When monoclinic Pt2LaGe2 (P21/c) is calculated with r2SCAN meta-GGA, the C46 is -2.0 GPa.
We ran r2SCAN meta-GGA on Gd2MoO3(SeO3)3 (P-1) and found that its C45 is 5.2 GPa, its C46 is 1.5 GPa and its C56 is 4.9 GPa.